Calculated properties

1. InBNAs [R3m]: DFT-PBEsol formation energy per atom -0.13 eV/atom
2. ZrS2 [P-3m1], (0001)-plane biaxial strain: -1%: TASK m_e* 0.59 m_0
3. ZnTe [P63/mmc], on the lattice of MnTe: DFT (LDA) mean density of states in a window of roughly ±0.2 eV centred on E_F 0.317 states/eV per atom, avg. Fermi velocity v_F 4.658 10⁵ m/s
4. Cd4SeTe3 [I-42m]: DFT-r2SCAN unit-cell edge length a 6.455 angstrom, unit cell dimension c 12.89 angstrom, theoretical density 5.636 g/cc, average nearest-neighbor distance 2.738 angstrom
5. SrNi2GaSi [I4mm]: DFT-PBE volume per atom 17.9 Å3/atom
6. PbAs2Sb2O9 [I4/mmm], at 2.5 GPa: DFT-PBE (remark: doubtful) mean density of states in a window of roughly ±0.4 eV centred on E_F 0.085 states/eV per atom
7. MgZnHf2O6 [R3], (0001)-plane biaxial strain: -1.6%: PET-OMAD-S (machine-learned potential) volume per atom 11.2 Å3/atom
8. NbSiC2 [P3m1]: DFT (LDA) mean density of states in a window of roughly ±0.4 eV centred on E_F 0.229 states/eV per atom
9. Cu4In3ScO8 [P2/m], on the lattice of Cu4In3GaO8: DFT-HSE06 theoretical bandgap 2.10 eV
10. RhCuAl2 [P4/mmm]: DFT-PBE volume per atom 13.5 Å3/atom
11. SnMoSSe3 [P3m1]: rev-vdW-DF2 (remark: doubtful: it relaxed to a cell whose proportions differ from the given one's by over 8%) formation energy per atom -0.30 eV/atom
12. Sn4GeSi7 [Pm], -3% biaxial strain in the (001) plane: DFT-HSE06 theoretical bandgap 0.56 eV